Within a test of r2SCAN's magnetic order (no splitting calculated), layered Li2MnO3 is found to have a mean altermagnetic spin-splitting energy calculated with the HSE06 hybrid functional of 0.000 eV.
Within a test of r2SCAN+U+rVV10's magnetic order (no splitting calculated), VOBr2 in Ama2 is found to have a mean altermagnetic spin-splitting energy calculated with the HSE06 hybrid functional of 0.000 eV.
Within a test of r2SCAN+U's magnetic order (no splitting calculated), Li2FeCl5 in #15 is found to have a mean altermagnetic spin-splitting energy calculated with the HSE06 hybrid functional of 0.000 eV.
AgMn2F5 in #44 was studied in a study of an altermagnet's splitting in HSE06 (with r2SCAN+U's k-mesh correction) (remark: from a coarse k-mesh), where its mean altermagnetic spin-splitting energy calculated with the HSE06 hybrid functional equals 0.020 eV.